| Crystal | Symmetry | Theory | Result |
|---|---|---|---|
| Bi2MgTe4 | R-3m, #166 | PET-OMat-S+D3(BJ) (machine-learned potential) | G_H 22.90 GPa; polycrystalline Young's modulus (Hill) 58.53 GPa; c11 75.65 GPa; c12 26.72 GPa; c13 32.68 GPa; c33 60.71 GPa |
| Ga8SeS7 | Cm | PET-OMat-S+D3(BJ) (machine-learned potential) | G_H 23.23 GPa; polycrystalline Young's modulus (Hill) 57.34 GPa; maximum zone-centre vibrational frequency of the computational cell 355.6 cm⁻¹; excess enthalpy over a mechanical mixture of P63/mmc GaSe and P63/mmc GaS 3.544 meV atom⁻¹; ν_H 0.234 |
| AlAuS2 | C2/m, #12 | DFT-PBEsol | G_H 30.72 GPa; polycrystalline Young's modulus (Hill) 82.40 GPa; ν_H 0.341; polycrystalline longitudinal sound velocity 4.504 km s⁻¹; polycrystalline shear wave velocity 2.212 km s⁻¹; θ_D from the mean sound velocity 276.9 K |
| TaNbMnRu3 | I4/mmm | MACE-MPA-0 (machine-learned potential) | G_H 69.71 GPa; polycrystalline Young's modulus (Hill) 188.5 GPa; maximum zone-centre vibrational frequency of the computational cell 244.8 cm⁻¹; excess enthalpy over a mechanical mixture of P4/mmm Ta2MnRu3 and P4/mmm Nb2MnRu3 2.456 meV atom⁻¹; ν_H 0.352; polycrystalline longitudinal sound velocity 5.178 km s⁻¹ |